Task: estimate the LAK on r²SCAN geometries result for an O atom (bonded to 1 In, 1 Ga and 1 Zn; 3.87 Å from the defect) at an O vacancy (charge 0; the missing O was bonded to 2 In, 1 Ga and 1 Zn; nearest metals In at 1.8 Å, Zn at 1.9 Å, Ga at 2.2 Å, In at 2.7 Å and Zn at 3.2 Å) in amorphous InGaZnO4 (remark: such values missed their lab check; a learned potential made the glass).
Answer: quadrupole coupling C_Q of ¹⁷O 5.05 MHz